Computed values

SevenNet-l3i5 (machine-learned potential) gives Hf3Ti5N8 (P4mm) a Debye temperature from elastic constants of 573.0 K.

r²SCAN gives tetragonal W2SiC (P4/mmm, tetragonal) a Debye temperature from elastic constants of 371.3 K.

LDA gives rhombohedral PbHgTe2 (R-3m, rhombohedral) a Debye temperature from elastic constants of 160.0 K.

optB88-vdW predicts that Zn7S4Se3 (R3m) has a Debye temperature from elastic constants of 298.1 K.